Calculations on the reaction N-H* + TiCl4 → N-TiCl3* + HCl at a full inhibitor layer of acetic acid (bound by AcOH + NH2* → C2H3O2* + NH3; 4.3 per nm²), less one molecule per cell, on amorphous Si3N4 with 4.3 NH2 and 4.3 NH per nm² (1.16 nm² cell) with r²SCAN+rVV10 (remark: one patch of a glass that a learned potential made; the slab has a lower form) yield an interatomic distance between the reacting titanium and nitrogen atoms at the transition state of 1.96 Å, an interatomic distance between the reacting nitrogen and hydrogen atoms at the transition state of 1.39 Å, an interatomic distance between the reacting titanium and chlorine atoms at the transition state of 3.40 Å and an interatomic distance between the reacting hydrogen and chlorine atoms at the transition state of 1.49 Å. With r²SCAN+rVV10, we obtain for the reaction Ti(NMe2)4 → Ti(NMe2)3* + NMe2* (Ti(NMe2)4 = tetrakis(dimethylamido)titanium) at a full inhibitor layer of (dimethylamino)trimethylsilane (bound by SiMe3(NMe2) → SiC5H14N* + ½ H2; 1.9 per nm²) on pristine Ru(0001) (1.57 nm² cell) (remark: the inhibitors move aside, over an unknown barrier) an interatomic distance between the reacting titanium and nitrogen atoms at the transition state of 2.44 Å, an interatomic distance between the reacting titanium and ruthenium atoms at the transition state of 2.55 Å and an interatomic distance between the reacting nitrogen and ruthenium atoms at the transition state of 2.20 Å.